First-principles data

Compound & Space group & System & Theory & Remark & Result \\
\hline
monoclinic indium gallium zinc oxide (InGaZnO4) & P2/m, No. 10 & Zn_Ga–N_O, Ga and Zn ordered in rows, charge +1, spin 1/2, on the O site with 2 Ga and 2 Zn at a mean 1.99 Å, about Cs symmetry, nucleus: In with 6 O at 2.11 to 2.21 Å, 2.97 Å from the atom with the most spin & DD-PBE0 on HSE06 geometries & this charge is never the stable one; the isotropic part lacks core polarization & isotropic ¹¹⁵In hyperfine coupling a -37.2 MHz; axial ¹¹⁵In hyperfine coupling b (A∥ = a + 2b) -0.84 MHz \\
a-SiO2 slab with 4.1 surface OH per nm² & - & reaction [C4H7O2]* + Ru(EtCp)2 → EtCp* + [C4H7O2]Ru(EtCp) (Ru(EtCp)2 = bis(ethylcyclopentadienyl)ruthenium) at a full inhibitor layer of butanoic acid (bound by nPrCOOH + OH* → C4H7O2* + H2O; 3.4 per nm²), surface cell area 1.45 nm², p = 10 Pa & transition-state theory on HSE06-D3(BJ)//r2SCAN+rVV10 & not checked against measurements; a higher saddle may lie on the way; from a constrained structure, not a true saddle; one patch of a glass that a learned potential made; the by-product is still bonded; the separated products may be too high; the slab has a lower form; with estimated vibrations & log10 of the net rate per site in s⁻¹, ignoring competing reactions (150 °C) -46.3; log10 of the net rate per site in s⁻¹, ignoring competing reactions (250 °C) -38.1; log10 of the net rate per site in s⁻¹, ignoring competing reactions (350 °C) -32.5 \\